First-principles data

Q: What does DFT (r2SCAN) give for a substitutional antimony impurity at the mercury site (site 1 of 5) in magnesium mercury telluride (Mg2Hg5Te7) [#8] (sublattice concentration 1/15)?
A: The a is 8.027 angstrom, the b-axis length is 4.638 angstrom, the unit-cell parameter c is 26.68 angstrom, the doped-site bond distance d_avg, averaged over the 4 nearest neighbours is 3.029 angstrom and the change in average atomic volume is 0.965 %.

Task: estimate the DFT (r2SCAN) result for strontium titanium oxide (Sr4Ti4O11) [#25].
Answer: a 5.542 angstrom, b-axis length 7.805 angstrom and unit-cell parameter c 5.545 angstrom

Task: estimate the DFT (r2SCAN) result for La4Zn3Ga intermetallic [#166].
Answer: a 5.311 angstrom and unit-cell parameter c 26.07 angstrom

Task: estimate the hybrid DFT (HSE06) result for magnesium cadmium mercury telluride (MgCd2HgTe4) [#156].
Answer: a 4.625 angstrom, unit-cell parameter c 15.11 angstrom, ρ_calc 5.697 g/cm^3, average nearest-neighbor distance 2.827 angstrom and smallest interatomic separation 2.807 angstrom

Q: What does DFT (r2SCAN) give for CaYAu2Ga4 intermetallic [#38]?
A: The a is 6.649 angstrom, the b-axis length is 4.496 angstrom and the unit-cell parameter c is 10.28 angstrom.

Q: What does DFT (PBEsol) give for Y substituting for Np in NpTe [Fm-3m] (1 in 16)?
A: The a is 6.098 angstrom, the doped-site bond distance d_avg, averaged over the 6 nearest neighbours is 3.049 angstrom and the change in average atomic volume is -0.049 %.

Q: What does DFT (PBEsol) give for Co2Ni2Cu intermetallic [#164]?
A: The a is 2.465 angstrom, the unit-cell parameter c is 10.02 angstrom, the ρ_calc is 9.409 g/cm^3, the average nearest-neighbor distance is 2.432 angstrom and the avg. distance from Co to its 12 NNs is 2.444 angstrom.

Q: What does hybrid DFT (HSE06) give for rubidium sodium hydride (RbNa2H3) [#71]?
A: The a is 3.884 angstrom, the b-axis length is 4.766 angstrom, the unit-cell parameter c is 12.00 angstrom, the ρ_calc is 2.010 g/cm^3, the average nearest-neighbor distance is 2.422 angstrom and the smallest interatomic separation is 2.268 angstrom.

Q: What does DFT (r2SCAN) give for a substitutional arsenic impurity at the sulfur site (next to 3 Ag, 2 Ba and 1 Bi) in barium silver bismuth sulfide (Ba2Ag5BiS6) [#12] (5.56% As doping)?
A: The a is 13.95 angstrom, the b-axis length is 4.225 angstrom, the unit-cell parameter c is 11.36 angstrom, the doped-site bond distance d_avg, averaged over the 6 nearest neighbours is 2.872 angstrom and the change in average atomic volume is 0.499 %.

Task: estimate the hybrid DFT (HSE06) result for cadmium mercury sulfide (Cd2HgS3) [#36].
Answer: a 12.52 angstrom, b-axis length 7.231 angstrom, unit-cell parameter c 6.800 angstrom, ρ_calc 5.626 g/cm^3, average nearest-neighbor distance 2.550 angstrom and avg. distance from Cd to its 4 NNs 2.549 angstrom

Task: estimate the DFT (r2SCAN) result for a substitutional gallium impurity at the platinum site in MgScPtCu intermetallic [#216] (sublattice concentration 1/8).
Answer: a 6.402 angstrom, doped-site bond distance d_avg, averaged over the 8 nearest neighbours 2.802 angstrom and change in average atomic volume 0.346 %

Task: estimate the DFT (r2SCAN) result for magnesium cadmium mercury telluride (MgCd2Hg2Te5) [#22].
Answer: a 6.552 angstrom, b-axis length 6.553 angstrom and unit-cell parameter c 32.65 angstrom